Calculated properties

Q: What does r2SCAN give for Au3Pd4Y2 in C2/m, #12?
A: The unscreened free-carrier plasma energy ħω_p is 4.33 eV, the lowest bare plasma energy over all polarisations is 3.31 eV, the lowest plasmon energy ħω_pl is 10.61 eV, the fraction of incident sunlight absorbed by an opaque specimen is 43 %, the visible light transmission (VLT) through a 10 nm film is 30 % and the width of the hyperbolic region is 0.00 eV.

Task: estimate the r2SCAN+rVV10 result for Ho5Sb3 in P63/mcm, #193 (remark: metallic, and in good metals electrons carry most of the heat).
Answer: Pugh's ductility index (B/G) 1.76, longitudinal sound velocity v_L 3.79 km/s, shear wave velocity 2.16 km/s, mean sound velocity v_m 2.40 km/s, θ_D 240 K and minimum lattice thermal conductivity 0.51 W/(m·K)

Q: What does r2SCAN give for AgScY in I4mm, #107?
A: The free-carrier plasma frequency is 3.35 eV, the Fermi-surface rms average of v_F is 3.86 ×10⁵ m/s, the figure of merit ρ_0λ is 19.1 ×10⁻¹⁶ Ω m², the minimum plasma frequency is 1.98 eV, the maximum plasma energy ħω_p is 3.86 eV and the resistivity scaling figure of merit ρλ for the best axis is 14.7 ×10⁻¹⁶ Ω m².

Task: estimate the HSE06 result for PaPuO4 in R-3m.
Answer: theoretical band gap E_g 2.01 eV